Formula & Space group & Case & Theory & Remark & Result \\
\hline
gaseous C3F3 & - & name: trifluoropropargyl radical & CCSD(T)//ωB97X-D3(BJ) & not checked against measurements & vertical ionization energy 9.13 eV; vertical electron affinity 1.11 eV; vertical photodetachment energy of the anion 2.96 eV \\
α-quartz SiO$_2$ & P3$_2$21 & complex of a substitutional Ge impurity at the Si site and a substitutional P impurity at the Si site, charge 0, spin 1/2, about C1 symmetry, nucleus: Si with 4 O at 1.60 to 1.62 Å, 3.19 Å from the atom with the most spin & r²SCAN on HSE06 geometries & this charge is never the stable one; the isotropic part lacks core polarization & isotropic hyperfine constant a(²⁹Si) -32.5 MHz; anisotropic ²⁹Si hyperfine constant b (A∥ = a + 2b) -1.74 MHz \\
W(CO)6 adsorbed on chlorinated rutile TiO2(110), with 2.6 terminal Cl and 2.6 bridging Cl per nm² & - & coverage 0.87 per nm², intact & ωB97M-V//r²SCAN+rVV10 & not checked against measurements; depends on the slab's thickness & adsorption energy (negative if bound) -0.98 eV \\
Zn on Sn's site in free-standing monolayer SnS (puckered) & - & - & r²SCAN+rVV10 & not checked against measurements & formation energy when neutral (from hcp Zn and α-Sn) -0.19 eV \\
NbN & P-6m2 & Co migration by the interstitial mechanism & r2SCAN & - & Bader charge on Co at the saddle point 0.00 e; transition-state cobalt magnetic moment 0.48 μB; V$_{rel}$ (saddle point) 18.8 Å^3; shortest Co–N separation in the transition-state geometry 1.73 Å; shortest Co–Nb separation in the transition-state geometry 2.00 Å \\
the gas-phase dissociation IrCp(OH2) → IrCp + H2O & - & - & r²SCAN-D4//ωB97X-D3(BJ) & not checked against measurements; a ground state's spin is unsure & D_0 0.93 eV \\
amorphous In-Ga-Zn oxide (In:Ga:Zn = 1:1:2) & - & Ga atom (bonded to 4 O; 2.21 Å from the defect) at interstitial H (charge -1; as H on metal; nearest metals Zn at 1.7 Å, Zn at 1.8 Å, Ga at 2.2 Å, Zn at 2.9 Å and Zn at 3.1 Å) & r2SCAN & not checked against measurements; a learned potential made the glass; usually not the lowest form at this charge; includes a lasting rearrangement of the glass; without the cell's charged background, about 0.2 eV higher per unit of positive charge; with the core hole its sign may differ & initial-state Ga 1s binding energy relative to the average for gallium in the defect-free film 0.22 eV; ΔE$_B$(Ga 1s, initial state) with respect to the same site in the defect-free cell 0.31 eV \\
(100) surface of HfF$_4$ with one extra HfF$_4$ unit & - & reaction Hf(PMe3)* + 4 F* → HfF4(PMe3)(g) at the added Hf atom (originally bonded to 6 F), 1.52 nm² cell & rev-vdW-DF2//r²SCAN+rVV10 & not checked against measurements & E$_{des}$(etch product) 1.91 eV \\
gaseous Zr(OiPr) & - & name: isopropoxozirconium & binary-encounter-Bethe (BEB) theory on Hartree-Fock orbitals with an ωB97M-V threshold & not checked against measurements; Hartree-Fock's electronic state may differ from DFT's & Maxwellian electron-impact ionization rate coefficient at T$_e$ = 2 eV 3e-15 m³/s; Maxwellian electron-impact ionization rate coefficient at T$_e$ = 3 eV 1.2e-14 m³/s; Maxwellian electron-impact ionization rate coefficient at T$_e$ = 5 eV 4.2e-14 m³/s; Maxwellian electron-impact ionization rate coefficient at T$_e$ = 10 eV 1.4e-13 m³/s \\
x = 1.5 composition of a-SiOₓ modeled by Si$_{44}$O$_{66}$ & - & reaction Si-O + HF → Si-F + H-O of one molecule with one Si-O bond, at one 1.63 Å bond picked as typical, with the attacked Si bonded to 3 O and 1 Si, and the leaving O to 2 Si at an angle of 137° to the bond & rev-vdW-DF2 on r²SCAN+rVV10 geometries & the same calculation in r2SCAN+rVV10 missed its lab check on reaction energies; the glass is a bond-switching model & Δ$_r$E relative to the infinitely separated molecule and glass, negative if exoergic 0.46 eV \\
gaseous CoF(OH) & - & name: fluoro(hydroxo)cobalt & B2GP-PLYP-D3(BJ)//ωB97X-D3(BJ) & not checked against measurements; an electronic state is unsure & adiabatic ionisation energy 10.16 eV \\
bare TiN(100) & - & C atom (bonded to H, 2 C and Co; one of 2 alike) of intact adsorbed CoCp(CO)2, coverage 0.86 per nm² & RPBE ΔSCF on r²SCAN+rVV10 geometries & not checked against measurements; partly dissociated, with a bond stretched by over 18% & core-level C 1s binding-energy shift (relative to C bonded to H, 2 C and Co in gaseous CoCp(CO)2, after adding the adsorbate-free surface's work function) -3.78 eV \\